{"compound": "Hf₄Te₃Se", "space_group": "C2, No. 5", "method": "optB88-vdW", "remark": "doubtful: it includes the strain energy of another functional's geometry", "energy of mixing from HfSe and HfTe in the I41md structure [meV/atom]": 34.07}
{"compound": "Hf₄TeSe₃", "space_group": "C2, No. 5", "method": "r2SCAN", "energy of mixing from HfSe and HfTe in the I41md structure [meV/atom]": 43.40}